DFT results

Y2TiFeSi2 (No. 115) by r2SCAN meta-GGA → relative change in magnetic moment per unit volumetric strain, (dM/M)/(dV/V) 0.90, K 91.9 GPa
Sc2Hf3Co2 (No. 12) by r2SCAN meta-GGA → relative change in magnetic moment per unit volumetric strain, (dM/M)/(dV/V) 2.64, K 98.7 GPa